DFT results

Formula & Symmetry & Case & Theory & Remark & Result & experiment \\
\hline
Zr$_2$HfN$_3$ & No. 139 & neutral interstitial H atom (H$_{\mathrm{i}}$), periodic cell with 30 atoms & GGA-PBEsol & - & largest shift of a host atom 0.105 Å & - \\
tetragonal Pt$_2$Si & - & Fe at the Pt position (FePt), 1/16 substitution & DFT-LDA & - & density of states within about 0.4 eV of the Fermi level 0.293 states/eV per atom & - \\
α-GeSe & No. 62 & isolated sheet, 3-layer-thick film & DFT-LDA & - & cleavage energy 0.47 J/m² & - \\
VO$_2$(R) & - & - & GGA-PBE & - & magnetic moment 0.33 μB per atom & - \\
ZrGeO4 & P4/nbm & - & PBEsol0 & - & theoretical widest gap near the Fermi level 6.113 eV; theoretical gap between filled and empty levels 6.113 eV & - \\
tellurantimony (Sb$_2$Te$_3$) & - & P at the Te position (PTe) (6-fold site), 1/21 substitution & PET-OMAD-S+D3(BJ) (machine-learned potential) & - & substitution energy 0.77 eV & - \\
Ru$_2$B$_3$ & No. 194 & neutral B interstitial (B$_{\mathrm{i}}$), 40-atom supercell, Ru-rich conditions & PET-MAD-S 1.6 (machine-learned potential) & - & formation energy 2.31 eV & - \\
TaCrO$_4$ & No. 65 & - & vdW-DF-C09 & - & density of states within about 0.2 eV of the Fermi level 0.127 states/eV per atom; spin polarisation near the Fermi level 97.37 %; largest spin moment on one atom 2.659 μB & - \\
Y2PtZn & P4/mmm & Ga substituting for Zn, 25% Ga & r²SCAN & - & density of states within about 0.4 eV of the Fermi level 0.540 states/eV per atom & - \\
ZnInAlO4 & Imma & - & DFT-LDA & - & electron effective mass 0.26 electron masses & - \\
chalcopyrite GaAgSe$_2$ & - & (110) face, 8.4-Å-thick slab & DFT-LDA & doubtful: it includes the strain energy of another functional's geometry & surface energy 0.45 J/m² & - \\
La4S5O & Cm & (010) surface, 6.4 Å film & MACE-MPA-0 (machine-learned potential) & - & surface energy 0.68 J/m² & - \\
gray selenium (Se) & - & substitutional Sb atom (SbSe), 1/27 substitution & PBE+D3(BJ) & - & lattice constant a 4.066 Å; lattice constant c 5.158 Å; mean distance from the doped site to its 2 nearest neighbours 2.678 Å; change in volume per atom 0.764 % & - \\
Ga2AlP2As & I-4m2 & (100) surface, 3.9 Å film & HSE06@PBE & - & theoretical band gap 2.49 eV & - \\
Si$_2$GeO$_6$ & No. 5 & Al at the Ge position (AlGe), 1/4 substitution & GGA-PBE & - & net spin moment of the cell 1 μB; largest spin moment on one atom 0.138 μB & - \\
BN & - & neutral N-on-B antisite defect (NB) in a sheet, periodic cell with 32 atoms & HSE & - & theoretical widest gap near the Fermi level 4.313 eV; theoretical gap between filled and empty levels 4.313 eV & - \\
2H-ZnS & - & P at the S position (PS), 12.5% P substitution & GGA-PBEsol & - & theoretical widest gap near the Fermi level 1.611 eV; theoretical gap between filled and empty levels 0.000 eV & undoped ZnS (2H, P63mc): band gap = 3.91 eV (2 K, gap at Gamma) \\
matlockite-type BaFCl & No. 129 & - & r²SCAN & doubtful & hole mass (harmonic mean over directions) 1.622 m_e & - \\
WTi$_3$CN & No. 44 & (010) face, 8.6-Å-thick slab & GGA-PBE & - & work function 3.71 eV & - \\
Mo$_4$Se$_5$S$_3$ & No. 8 & neutral missing Se atom (VSe) (site 2 of 5), 24-site supercell, all Δμ = 0 relative to the elemental phases & revPBE & doubtful: it includes the strain energy of another functional's geometry & formation energy 2.16 eV & - \\
GaP & - & (110) face, 5.8-Å-thick slab & PET-MAD-S 1.6 (machine-learned potential) & - & surface energy 0.92 J/m² & surface energy = 1.9 J/m² (zinc-blende, (110) face) \\
GaInSeTe & No. 156 & isolated sheet, 2-layer-thick film & HSE06@PBE & doubtful & electron affinity 4.50 eV & - \\
TiNbVTaO8 & Pm & - & r²SCAN & - & magnetic moment 0.25 μB per atom & - \\
β-Si$_3$N$_4$ & - & (0001) face, 5.9-Å-thick slab & HSE06@PBE & - & theoretical band gap 3.63 eV & bulk Si3N4 (amorphous): band gap = 5.0 eV (stoichiometric) \\